Computed values

Q: What does PBE give for V4Mo3Cr2Sn (space group Cm)?
A: The bulk modulus is 207 GPa.

Task: estimate the r²SCAN result for CaPbO3 (space group Pnma).
Answer: bulk modulus 130 GPa

Q: What does r²SCAN give for hexagonal MoCrB4 (space group P-6m2, No. 187)?
A: The bulk modulus is 286 GPa.

Q: What does r2SCAN+U give for FeAl2O4 (space group I41/amd)?
A: The bulk modulus is 206 GPa.
When FeAl2O4 (Fd-3m) is measured, the bulk modulus is 211 GPa.

Task: estimate the PBE result for perovskite CaCrO3.
Answer: bulk modulus 181 GPa
Experiment gives it a bulk modulus of 189 GPa (perovskite, 298 K, high-pressure x-ray diffraction).

Task: estimate the r²SCAN result for tetragonal Ca2ZnN2 (space group I4/mmm, No. 139).
Answer: bulk modulus 88 GPa

Q: What does PBE give for hexagonal ScTaAl3C4 (space group P-6m2, No. 187)?
A: The bulk modulus is 190 GPa.

Q: What does PBE give for V5S4 (space group I4/m)?
A: The bulk modulus is 135 GPa.